| formula | system | functional | remark | result |
|---|---|---|---|---|
| Mn at the Cu(111)/TaN(0001) coincidence interface with N-terminated WC-type TaN | one solute atom per 0.66 nm², matched at 4:3 surface cells, rotated by 30°, TaN strained by -0.6% and -0.6% | DFT-PBEsol | not checked against measurements; an idealized interface, with no sites tried inside the TaN | segregation energy at the most stable site, relative to a substitutional site in bulk Cu (negative = favorable segregation) -1.01 eV |
| Mn at the Σ13 (320)[001] symmetric tilt grain boundary in fcc Cu | substituting for Cu 1.7 Å from the boundary plane, one solute atom per 0.69 nm² | DFT-r2SCAN | this method missed its lab check | segregation energy ΔE_seg from a bulk Cu substitutional site (negative if bound) -0.15 eV |
| Mn segregant at the N-terminated Cu(111)/TiN(111) coincidence interface | substituting for Cu 0.8 Å from the interface plane, one solute atom per 0.66 nm², matched at 4:3 surface cells, rotated by 30°, TiN strained by -2.4% and -2.4% | DFT-r2SCAN | not checked against measurements; an idealized interface, with no sites tried inside the TiN | segregation energy ΔE_seg from a bulk Cu substitutional site (negative if bound) -0.72 eV |
| Ru at the coincidence interface of Cu(111) with Ru(0001) | one solute atom per 0.72 nm², matched at 13:12 surface cells, rotated by 16.1°, Ru strained by -2.7% and -2.7% | DFT-r2SCAN | not checked against measurements; an idealized interface, with no sites tried inside the Ru | segregation energy at the most stable site, relative to a substitutional site in bulk Cu (negative = favorable segregation) -0.40 eV |
| Ru at the coincidence interface of Cu(111) with Al-terminated α-Al2O3(0001) | substituting for Cu 1.6 Å from the interface plane, one solute atom per 0.72 nm², matched at 13:4 surface cells, rotated by 13.9°, Al2O3 strained by -4.2% and -4.2% | DFT-r2SCAN | not checked against measurements; an idealized interface, with no sites tried inside the Al2O3; the cell's two interfaces act on each other across the thin layer | segregation energy ΔE_seg from a bulk Cu substitutional site (negative if bound) 0.09 eV |
| Zn at the coincidence heterointerface of Cu(111) on Si-terminated 3C-SiC(111) | one solute atom per 0.72 nm², matched at 13:9 surface cells, rotated by 13.9°, SiC strained by -1.4% and -1.4% | RPBE | not checked against measurements; an idealized interface, with no sites tried inside the SiC | segregation energy at the most stable site, relative to a substitutional site in bulk Cu (negative = favorable segregation) -0.02 eV |
| P at the coincidence interface of Cu(111) with bcc Ta(110) | one solute atom per 0.78 nm², matched at 14:10 surface cells, rotated by 10.2°, Ta strained by 3.1% and -2.7% | DFT-r2SCAN | not checked against measurements; an idealized interface, with no sites tried inside the Ta | segregation energy at the most stable site, relative to a substitutional site in bulk Cu (negative = favorable segregation) -0.80 eV |
| S at the CSL interface of Cu(111) with two graphene layers | one solute atom per 0.66 nm², matched at 12:13 surface cells, rotated by 16.1°, graphene strained by -1.5% and -1.5% | r2SCAN+rVV10 | not checked against measurements; an idealized interface, with no sites tried inside the graphene | segregation energy at the most stable site, relative to a substitutional site in bulk Cu (negative = favorable segregation) -1.52 eV |
| P at the Cu(111)/β-Si₃N₄(0001) coincidence interface | most stable interstitial site, one solute atom per 0.50 nm², matched at 9:1 surface cells, rotated by 0°, Si3N4 strained by -0.3% and -0.3% | DFT-r2SCAN | not checked against measurements; an idealized interface, with no sites tried inside the Si3N4 | segregation energy ΔE_seg from a bulk Cu substitutional site (negative if bound) -0.06 eV |
| Al solute atom at a CSL interface of Cu(111) and Ti(0001) | substituting on the most compressed Cu site, one solute atom per 0.66 nm², matched at 4:3 surface cells, rotated by 30°, Ti strained by -0.6% and -0.6% | DFT-r2SCAN | not checked against measurements; an idealized interface, with no sites tried inside the Ti | segregation energy ΔE_seg from a bulk Cu substitutional site (negative if bound) 0.00 eV |